Task: estimate the SCAN+rVV10 result for Ca₂Ni₃As (calcium nickel arsenide) in R3̄m, rhombohedral (sheared by +3.6% between the [0001] and [112̄0] axes).
Answer: calculated energy band gap 0.00 eV

Q: What does SCAN give for VTi5C6 in C2/m?
A: The mean density of states in a window of roughly ±0.4 eV centred on EF is 0.240 states/eV per atom.

Task: estimate the SCC-DFTB+LJ (tight binding) result for C₁₄H₈N₂ in P2₁, monoclinic (under an applied pressure of 1.5 GPa) (remark: doubtful: this method may have relaxed the cell to another structure than the given one).
Answer: mh* (harmonic average over directions) 6.488 m_e

Q: What does MS-B86bl give for intermetallic Rh₂NiCu₂Al₅ in Cm, monoclinic?
A: The mean density of states in a window of roughly ±0.2 eV centred on EF is 0.394 states/eV per atom.

Q: What does hybrid DFT (HSE06) give for CuAgHgSiS₄ in I4̄, tetragonal?
A: The enthalpy of formation is -0.46 eV per atom.

Q: What does DFT (PBEsol) give for Sr₃RuFe₂O₉ (strontium ruthenium iron oxide) in P3̄m1, trigonal ((112̄0) plane strained biaxially by -1%)?
A: The net spin moment is 0.64 μB per atom.

Q: What does TM give for Mg4Sn3S7 in Imm2 (at 1 GPa)?
A: The calculated lowest direct band-gap energy E_dir is 0.613 eV.

Task: estimate the DFT (r2SCAN) result for intermetallic RhSn in Pnma, orthorhombic (+2.4% biaxial (100) strain at constant perpendicular cell length).
Answer: mean density of states in a window of roughly ±0.2 eV centred on EF 0.391 states/eV per atom and avg. in-plane stress (+ = tension) 5.471 GPa